Calculated properties

crystal & space group & system & functional & remark & result \\
\hline
CaRhCu$_4$ & F$\bar{4}$3m, No. 216 & in the unit cell of CaAgCu$_4$ & HISS+SOC & - & DOS within ~0.2 eV of E$_F$ 0.289 states/eV per atom \\
CaCu$_2$Sn & P4/mmm, No. 123 & - & hybrid DFT (HSE06) & - & DOS within ~0.2 eV of E$_F$ 0.345 states/eV per atom; ⟨v$_F$⟩ 9.094 10⁵ m/s; Hill shear modulus 28.88 GPa; E$_{VRH}$ 74.22 GPa; elastic tensor component C$_{11}$ 101.9 GPa; elastic tensor component C$_{12}$ 36.30 GPa \\
MgSc$_3$C & Pm$\bar{3}$m, No. 221 & - & PET-OMAD-S (machine-learned potential) & without LO-TO splitting & highest phonon wavenumber at q = 0 (without LO–TO splitting) 382 1/cm \\
CoIr$_7$ & Fm$\bar{3}$m, No. 225 & - & PBEsol+SOC & - & DOS within ~0.2 eV of E$_F$ 1.220 states/eV per atom; largest atomic spin magnetic moment 1.566 μB; largest orbital moment magnitude on any atom 0.077 μB \\
Hg2Zn3S4Se & R3m & - & PET-OMAD-S (machine-learned potential) & - & mean atomic volume 22 Å^3/atom \\
CaPdNiP$_2$ & I$\bar{4}$m2, No. 119 & - & DFT (r2SCAN) & without LO-TO splitting & highest phonon wavenumber at q = 0 (without LO–TO splitting) 401 1/cm \\
W3Ta8Mo & Immm & - & EAM (force field) & - & mean atomic volume 17 Å^3/atom \\
CaAuZn$_3$ & I4mm, No. 107 & - & DFT (PBEsol) & - & lowest ω$_{opt}$(Γ) (< 0 if imaginary) 69.68 1/cm \\
inverse perovskite Sr$_3$SnO & - & - & DFT (r2SCAN) & - & mean atomic volume 27 Å^3/atom \\
RuCu$_2$Ag & P3m1, No. 156 & - & MACE-MPA-0 (machine-learned potential) & without LO-TO splitting & highest phonon wavenumber at q = 0 (without LO–TO splitting) 209 1/cm \\
GdSnN & P4/nmm & at 0.5 GPa & MACE-MPA-0 (machine-learned potential) & without LO-TO splitting & highest phonon wavenumber at q = 0 (without LO–TO splitting) 484 1/cm \\
TaNb$_3$Au$_6$ & Amm2, No. 38 & - & DFT (r2SCAN) & - & avg. distance from Ta to its 12 NNs 2.893 Å \\
CdMgS$_2$ & Pmn2$_1$, No. 31 & +2.4% uniaxial deformation along [001], cell otherwise fixed & r2SCAN-L & - & total energy per atom referenced to zero strain 2.946 meV atom⁻¹; uniaxial tensile stress (negative in compression) 1.803 GPa \\
selenium monosulfide & P1, No. 1 & (010) in-plane biaxial strain of -1.5% & r2SCAN+rVV10 & doubtful: it relaxed to a cell whose proportions differ from the given one's by over 8% & theoretical band gap E$_g$ 1.6 eV \\
Nb$_2$Co & I4/mcm, No. 140 & (110) in-plane biaxial strain of -3% & r2SCAN+rVV10 & - & mean atomic volume 15 Å^3/atom \\
Y2PtCd & Fm-3m & - & DFT (LDA) & - & DOS within ~0.2 eV of E$_F$ 0.561 states/eV per atom; ⟨v$_F$⟩ 4.594 10⁵ m/s \\